DFT results

We ran PBEsol on HSE06 geometries on W_Ga in wurtzite gallium nitride (charge +2, spin 1/2, about Cs symmetry, nucleus: Ga with 4 N at 1.92 to 2.00 Å, 3.27 Å from the atom with the most spin, mean of 2 alike) (remark: the isotropic part lacks core polarization) and found that its gallium-69 contact hyperfine constant is 140 MHz and its anisotropic part (A∥ − a_iso)/2 of the ⁶⁹Ga hyperfine interaction is 7.29 MHz.